Calculated properties

| formula | space group | system | method | remark | result |
|---|---|---|---|---|---|
| amorphous SiO2 with 4.1 OH/nm² | - | band of the bend of OH bonded to Si (mixed with the Si-O stretch of OH bonded to Si; the lower in wavenumber of 2 such; one mode per cell) at the reacting site before the step O-H* + O-SiH3* → (O)2SiH2* + H2 (earlier: SiH3(NiPr2) binds at O-H and loses NiPr2 as HNiPr2), 1.5 nm² per periodic cell | rev-vdW-DF2 | not checked against measurements; one small patch, and a learned potential made the glass | IR band intensity per simulation cell (electric field along the surface normal) 160 km/mol |
| monoclinic HfO2 | P21/c | S on O's site next to a vacancy of O, charge -1, spin 1/2, on the O site with 3 Hf at a mean 2.08 Å and the O site with 3 Hf at a mean 2.08 Å, about C1 symmetry, nucleus: Hf with 6 O at 2.04 to 2.31 Å and 1 S at 2.40 Å, 4.46 Å from the atom with the most spin | r2SCAN on HSE06 geometries | this charge is never the stable one | Voronoi atomic spin population ρ 0.018 electrons |